First-principles data

MAX-phase Ti2AlN(0001)/monoclinic ZnAs2(010) Schottky contact by r2SCAN+rVV10 with HSE06 band edges (remark: this method failed a lab check: a barrier's change between two metals on one substrate) → n-type barrier height 0.467 eV, p-type barrier height 0.413 eV
rhombohedral Ni3Se2(10-11) covered by rhombohedral Ni3S2(10-11) by r2SCAN+rVV10 → work per unit area to separate the interface into two free surfaces 1.86 J m⁻², minimum interfacial distance 2.24 Å, ΔΦ (film relative to the substrate) 0.0678 eV
Fm-3m Au(110) on P63/mmc AgAlO2(10-10) by r2SCAN+rVV10 (remark: this method failed a lab check: work of separation) → work per unit area to separate the interface into two free surfaces 1.07 J m⁻²
F-43m AlP(110) on Cc Cu2GeSe3(010) by r2SCAN+rVV10 with HSE06 band edges → barrier height for holes going from the film to the substrate -1.32 eV, barrier height for electrons going from the substrate to the film 0.466 eV